Computed values

According to HSE06 on r2SCAN geometries, an In atom (with a share of the trapped electrons; neighbours O at 2.16, 2.22, 2.23 and 2.34 Å; nearest metal Zn at 2.61 Å; 1.88 Å from the defect) at an O vacancy with one H 3.6 Å away (charge -1; as H on metal; the missing O was bonded to 2 In and 1 Ga; the metals nearest to the vacant site are Zn at 1.5 Å, In at 1.9 Å, Zn at 2.1 Å, Zn at 2.6 Å and Ga at 3.0 Å) in melt-quenched amorphous InGaZnO4 (quench rate 270 K/ps) (remark: such values missed their lab check, which had only other elements; a learned potential made the glass; metals trap two of the electrons, and in HSE06 such forms are almost never as stable as charge +1; includes a lasting rearrangement of the glass) has a C_Q(¹¹⁵In) of -408 MHz and an EFG asymmetry parameter η of 0.48.
According to optB86b-vdW on r2SCAN geometries, a neutral Al monovacancy in AlSc in Pm-3m (rich limits set by the pure elements or spontaneous vacancies, ignoring other compounds) (remark: not checked against measurements) has a defect formation energy (Sc-rich) of 0.49 eV and a defect formation energy (Al-rich) of 1.44 eV.
At the DD-PBE0 on HSE06 geometries level, substitutional Pt on the Ga site in zinc-blende gallium arsenide in F-43m (charge 0, spin 3/2, about Td symmetry, nucleus: Pt with 4 As at 2.44 Å, part of the defect and with the most spin) (remark: transition-metal guests' couplings missed their lab check; the ground state is unsure; the orbital term is left out, and may be large) shows an anisotropic ¹⁹⁵Pt hyperfine coupling constant b (A∥ = a + 2b) of 0.00 MHz.
At the optB86b-vdW on r2SCAN geometries level, Sb dissolved in rhodium silicide in Pnma (rich limits set by the pure elements or spontaneous vacancies, ignoring other compounds) (remark: not checked against measurements) shows an activation energy for interstitial diffusion at equilibrium under Rh-rich conditions, referenced to the most stable site of 6.30 eV and an activation energy for interstitial diffusion at equilibrium under Si-rich conditions, referenced to the most stable site of 4.73 eV.
According to r2SCAN+rVV10 on rev-vdW-DF2 geometries, an ordered monolayer of the thiol C7H8S (R-SH → RS* + ½ H2, R = benzyl) on bare Al(111) (4.15 molecules per nm², 2 per cell) (remark: this kind of calculation missed its lab check; such changes were mostly too negative; a thicker slab binds a little more weakly) has a work function change upon coating of -0.83 eV.
At the HSE06 level, substitutional Se on the O site in beta-gallium(III) oxide in C2/m (threefold (two octahedral Ga neighbors) O site, charge +2, Se relaxed off the site) shows a selenium–gallium separation (3rd closest Ga atom neighbouring Se or its initial position) of 2.69 Å and a k_stretch(Se–Ga) for the 3rd closest Ga to Se among those adjacent to it or to its initial site of 2.6 eV/Å².
According to TASK, the F-decorated O vacancy close to the interface of Si4O5N2 on Si(001) (0.6 Å into the Si from interface 2) (remark: one site in one model; shallow levels aren't counted) has a stable charge state at the Si VBM of 1 e and a stable charge state at the Si CBM of -1 e.
According to r2SCAN+rVV10, a free-standing (-111) film of 6 cation layers cut from monoclinic (P21/c) ZrO2 (with 2 H2O taken up on each face, doped with 1 Ti for Zr per 44 Å² cell, dopants in the outermost cation layer) (remark: not checked against measurements) has a mean doping-induced bond-vector change in cation layer 1 from the dopant-side face of 0.36 Å, a mean doping-induced bond-vector change in cation layer 2 from the dopant-side face of 0.09 Å, a mean doping-induced bond-vector change in cation layer 3 from the dopant-side face of 0.05 Å, a mean doping-induced bond-vector change in cation layer 4 from the dopant-side face of 0.02 Å, a mean doping-induced bond-vector change in cation layer 5 from the dopant-side face of 0.01 Å and a mean doping-induced bond-vector change in cation layer 6 from the dopant-side face of 0.01 Å.
According to r2SCAN ΔSCF, an O atom (of a hydroxyl; neighbours Zn at 2.04 Å (which has 4 O), Zn at 2.14 Å (5 O), In at 2.21 Å (6 O); H at 1.015 Å; 1.01 Å from the defect) at interstitial H (charge -1; as a hydroxyl; nearest metals Zn at 2.3 Å, Zn at 2.5 Å, Zn at 2.7 Å, In at 2.7 Å and In at 2.7 Å) in amorphous In-Zn oxide (In:Zn = 1:3) (remark: a learned potential made the glass; it may ionize in a larger cell; metals trap two of the electrons, and in HSE06 such forms are almost never as stable as charge +1; without the cell's charged background, about 0.2 eV higher per unit of positive charge) has an O 1s BE shift vs. mean O BE of the defect-free film of 0.83 eV.
At the r2SCAN+rVV10 level, a free-standing (011) slab of polar orthorhombic (Pca21) ZrO2 with 8 cation layers (polar axis c, bare) (remark: not checked against measurements; it may have no barrier to the lower form; only metastable) shows an average bond length in cation layer 1 from the positive polar surface of 2.083 Å, an average bond length in cation layer 2 from the positive polar surface of 2.150 Å, an average bond length in cation layer 3 from the positive polar surface of 2.123 Å, an average bond length in cation layer 4 from the positive polar surface of 2.121 Å, an average bond length in cation layer 5 from the positive polar surface of 2.129 Å and an average bond length in cation layer 6 from the positive polar surface of 2.140 Å.
At the HSE06 level, interstitial Si near the interface of HfO2/SiO2 on Si(001) (1.3 Å into the amorphous HfO2 from interface 2, the first interface of SiO2 with HfO2, bonded to 1 Hf + 3 O at charge +2, bonded to 3 O + 1 Si at charge 0) (remark: one site in one model; its depth differs with its charge; this method missed its lab check) shows an a_iso (177Hf, atom with the most spin, q = +1) of 13.5 MHz.
At the RPBE ΔSCF on r2SCAN+rVV10 geometries level, an I atom (bonded to 4 Cu of the surface; one of 2 alike) of reacted SiH2I2 (split into SiH2 (on Cu) and 2 × I (on Cu)) on bare Cu(100) (coverage 0.99 per nm²) (remark: its lab check passed, but had no case like this; other products may be lower) shows an I 3d5/2 binding energy (referenced to the Fermi level, calibrated to one measured line) of 619.67 eV.
According to detailed balance with unit sticking on rev-vdW-DF2, CH3CCH on aluminum-terminated D0₂₃-structured ZrAl3(110) (remark: this method missed its lab check on binding energies) has a log10 of the rate constant for desorption in s⁻¹ at 200 °C of -7.3, a log10 of the rate constant for desorption in s⁻¹ at 300 °C of -3.0 and a log10 of the rate constant for desorption in s⁻¹ at 400 °C of 0.0.
According to HSE06, Ga vacancy near the interface of coherently strained Al0.25Ga0.75N on GaN(0001) (1.0 Å into the Al0.25Ga0.75N from interface 2, the N face, (000-1), of GaN against Al0.25Ga0.75N, at a site bonded to 4 N, Fermi level at the VBM of GaN, against α-Ga) (remark: one site in one model; the defect moves or rebonds away from this site; a hybrid's energy for a metal is a doubtful reference; not checked against measurements) has an E_form(q = +4) of 5.56 eV and an E_form(q = +2) of 6.60 eV.
At the HSE06 level, the Te_S–V_S complex with the vacancy across the layer in free-standing monolayer 2H-MoS2 (remark: may be a broken-symmetry spin state; such sites, shapes and spins missed their lab check) shows a total magnetic moment (spin only) in charge state -1 of 1 μ_B.
At the rev-vdW-DF2 level, the band of the rock of CH3 bonded to three Mo (mixed with the symmetric Mo-C stretch of CH3 bonded to three Mo; the lower in wavenumber of 2 such; one mode per cell) at the reacting site after the step NMe2* → NMe* + CH3* (earlier: NMe2 is adsorbed alone) on bare molybdenum (110) substrate (1.1 nm² cell) (remark: not checked against measurements; the product may have lower forms) shows an infrared band strength per cell for out-of-plane polarisation of 0.0 km/mol.
At the PBEsol level, substitutional H on the Sb site in zinc-blende aluminum antimonide (neutral, H relaxed off the site, like an interstitial beside a vacancy) (remark: rough, as an atom is too loosely held to be harmonic) shows a radial force constant for the shortest H–Al contact (counting Al atoms neighbouring H or its unrelaxed site) of 9.6 eV/Å², a k_stretch(H–Al) for the 2nd–3rd nearest Al neighbouring H or its starting site of -0.3 eV/Å², a radial force constant for the 4th shortest H–Al contact (counting Al atoms neighbouring H or its unrelaxed site) of -0.2 eV/Å² and a longitudinal force constant between H and each of the 2 nearest Sb atoms neighboring it or its starting site of 0.4 eV/Å².
According to ωB97X-D3(BJ), the first-order saddle point on the gas-phase protolysis pathway from SiH2Cl2 + CH3CH2OH to SiH2ClOCH2CH3 + HCl (singlet path) has an absolute frequency of the imaginary mode of 198 cm^-1 and a sum of Hirshfeld atomic charges Σq over the fragment from reactant 1 of -0.25 e.
At the r²SCAN level, InAs in F-43m (in compression along [111], other stresses relaxed) shows a lowest normal-mode frequency of a small supercell at 12% compression strain (center-of-mass translations omitted, negative for an unstable mode) of 1.15 THz and a lowest normal-mode frequency of a small supercell at 18% compression strain (center-of-mass translations omitted, negative for an unstable mode) of 0.86 THz.
According to harmonic transition-state theory on RPBE//rev-vdW-DF2, the reaction HI* → H* + I* on Ru(0001) precovered with 1.9 chd per nm² (1.59 nm² cell, chd: 1,3-cyclohexadiene) (remark: the saddle is mainly another motion than the bond's breaking) has a log10 k_b (s⁻¹ per site, unit coverages) at 300 °C of -6.7.
At the PBEsol level, the band of the O-H stretch of weakly hydrogen-bonded OH bonded to Si (the lower in wavenumber of 2 such; 4 modes per cell) at the reacting site before the step O-H* + RuCpEt(CO)2 → O-Ru(C5H5)(CO)2* + C2H6 on (101) surface of α-cristobalite SiO2 with 4.9 Q³ silanols/nm² (1.6 nm² cell) (remark: not checked against measurements; rough, from few k-points) shows a sum of the two in-plane components of the infrared intensity per cell of 2100 km/mol.
According to HISS, N-on-O substitutional defect near the amorphous Al2O3/amorphous InGaZn4O7 heterointerface (2.2 Å into the amorphous InGaZn4O7 from interface 1) (remark: one site in one model; a metastable level in HSE06; includes a wider rearrangement of the stack; the same calculation in HSE06 missed its lab check) has an E_t − E_v (+4/+3), a-InGaZn4O7 of 2.40 eV and an E_t − E_v (+3/+2), a-InGaZn4O7 of 1.49 eV.
According to r2SCAN-D4//ωB97X-D3(BJ), the gas-phase proton-transfer reaction Ti(CH3)Cl3 + CH3OH → Ti(CH3O)(CH3)Cl2 + HCl (remark: the same calculation in ωB97M-V missed its lab check on activation energies) has a ΔH‡(298 K) relative to separated reactants on the singlet surface of 5.6 kJ mol⁻¹.
At the r2SCAN with a full core hole level, an O atom (neighbours Ga at 1.77 Å (which has 4 O), Ga at 1.79 Å (4 O)) in a-Ga-Zn-O (cation ratio Ga:Zn = 5:1) (defect-free, quenched sample 2, 1 eV broadening, energy scale calibrated to ZnO's measured peak) (remark: not checked against measurements; a learned potential made the glass) shows a X-ray absorption cross-section σ at O K-edge peak 1 of 3 of 0.96 Mb, an O K-edge XAS intensity at the top of peak 2 of 3 (as a cross section) of 0.80 Mb and an O K-edge absorption cross section at the 3rd of 3 peaks of 0.47 Mb.
According to ωB97X-D3(BJ), gaseous MgCp(NEt2) (name: (cyclopentadienyl)(diethylamido)magnesium) has a Mg partial atomic charge (Hirshfeld) of 0.53 e, a cyclopentadienyl Hirshfeld charge q(Cp) of -0.22 e and a NEt2 ligand charge (Hirshfeld) of -0.31 e.
At the rev-vdW-DF2 level, splitting of chemisorbed CHNH2 into adsorbed CNH2 and a hydrogen adatom on Al-terminated Ni2Al3(10-11) (remark: not checked against measurements) shows a reaction energy at infinite separation of the adsorbed species of 0.06 eV.
At the rev-vdW-DF2 level, an ordered monolayer of the thiol C7H8S (R-SH → RS* + ½ H2, R = benzyl) on adsorbate-free Ta(110) surface (3.72 molecules per nm², 2 per cell) (remark: this kind of calculation missed its lab check; a ring has leant over, and binds through its carbons) shows a monolayer thickness (top atom of the uncoated surface to top atom of the molecules, excluding H) of 4.6 Å.
According to r²SCAN, an O atom (bonded to 2 In and 2 Zn; 3.16 Å from the defect) at interstitial H (charge -1; as H on metal; nearest metals Zn at 1.6 Å, In at 2.3 Å, In at 2.6 Å, Zn at 3.7 Å and Ga at 3.7 Å) in amorphous indium gallium zinc oxide with an atomic ratio of In:Ga:Zn = 3:1:1 (remark: not checked against measurements; a learned potential made the glass; usually not the lowest form at this charge; includes a lasting rearrangement of the glass; without the cell's charged background, about 0.2 eV higher per unit of positive charge; with the core hole its sign may differ) has an initial-state oxygen 1s core-electron binding energy minus its mean value in the film without defects of 0.34 eV and an initial-state O 1s core-level shift (CLS) from the same atom's binding energy in the pristine structure of -0.01 eV.
At the HSE06 level, substitutional Al complexed with substitutional Ge in cubic diamond (carbon) (in its lowest form at each charge) (remark: the pair may not be bound) shows a hydrostatic strain-induced shift in formation energy for charge state q = 0 at ΔV/V = -1.5% of 851 meV, a hydrostatic strain-induced shift in formation energy for charge state q = 0 at ΔV/V = +1.5% of -836 meV, a ΔE_f at -2% biaxial strain in the (001) plane, lowest-energy defect orientation, q = 0 of 1981 meV, a ΔE_f at +2% biaxial strain in the (001) plane, lowest-energy defect orientation, q = 0 of -1979 meV, a change in defect formation energy at -1% strain under uniaxial stress along [110] for charge state 0, most favorable orientation of 370 meV and a change in defect formation energy at +1% strain under uniaxial stress along [110] for charge state 0, most favorable orientation of -603 meV.
According to binary-encounter-Bethe (BEB) theory on Hartree-Fock orbitals with an ωB97M-V threshold, gaseous PS2 (name: phosphorus disulfide) (remark: this method missed its lab check; its ionization threshold is unsure) has a total electron-impact ionization cross section at the peak of 10.3 Å².
According to HSE06, substitutional Ca on the Al site in rhombohedral LAO (with the pure elements as reservoirs) (remark: not checked against measurements) has a defect formation energy E^f for a mid-gap Fermi level of 3.74 eV, a q minimizing the formation energy E_f(q) at E_F = E_g/2 above the VBM of -1 e, a formation energy at the VBM for charge state +1 of 5.41 eV, a formation energy at the VBM for charge state 0 of 5.91 eV and a formation energy at the VBM for charge state -1 of 6.48 eV.
According to rev-vdW-DF2, an ordered monolayer of the thiol C12H23F3S (R-SH → RS* + ½ H2, R = 12,12,12-trifluorododecyl) on adsorbate-free Ag(111) surface (3.47 molecules per nm², 1 per cell) (remark: this kind of calculation missed its lab check; without the metal adatoms that real thiolates bind; such tilts were far too large) has a tail tilt angle θ from the surface normal of 52 degrees.